r2SCAN with spin-orbit coupling predicts that rhombohedral BaMgSe2 (space group R-3m, no. 166) has a r2SCAN spin splitting at the valence band maximum of 0.000 meV, a valence-band-edge Rashba constant calculated with r²SCAN of 0.00 eV Å, a r2SCAN spin splitting at the conduction band minimum of 0.000 meV, a CBM Rashba splitting parameter calculated with r²SCAN of 0.00 eV Å and a valley splitting at the valence band maximum (r2SCAN) of 0.000 meV.
r2SCAN with spin-orbit coupling predicts that monoclinic RbLu2TaO6 (space group P21, no. 4) has a r2SCAN spin splitting at the valence band maximum of 4 meV, a valence-band-edge Rashba constant calculated with r²SCAN of 0.04 eV Å, a r2SCAN spin splitting at the conduction band minimum of 69 meV and a valley splitting at the valence band maximum (r2SCAN) of 0.000 meV.
r2SCAN with spin-orbit coupling predicts that cubic Cs2InGaBr6 (space group Fm-3m, no. 225) has a r2SCAN spin splitting at the valence band maximum of 0.000 meV, a valence-band-edge Rashba constant calculated with r²SCAN of 0.00 eV Å, a r2SCAN spin splitting at the conduction band minimum of 0.000 meV, a CBM Rashba splitting parameter calculated with r²SCAN of 0.00 eV Å and a valley splitting at the valence band maximum (r2SCAN) of 0.000 meV.
r2SCAN with spin-orbit coupling predicts that Cs2PdBi2 (space group Cmcm) has a r2SCAN spin splitting at the valence band maximum of 0.000 meV, a valence-band-edge Rashba constant calculated with r²SCAN of 0.00 eV Å, a r2SCAN spin splitting at the conduction band minimum of 0.000 meV, a CBM Rashba splitting parameter calculated with r²SCAN of 0.00 eV Å and a valley splitting at the valence band maximum (r2SCAN) of 0.000 meV.